Within HSE06 ΔSCF on r2SCAN+rVV10 geometries, a surface Ga atom (bonded to 4 O, and to O of the adsorbate; 2.4 Å below the adsorbate-free surface's top heavy atom) beside intact adsorbed acetic acid on InGaZnO<sub>4</sub> (amorphous, 6.9 surface OH per nm²) (surface coverage 0.86 nm⁻²) (remark: its lab check passed, but had no case like this; one small patch, and a learned potential made the glass; the surface is metastable, as it has a lower form) is found to have a XPS chemical shift of Ga 2p3/2 from the substrate component of 0.64 eV.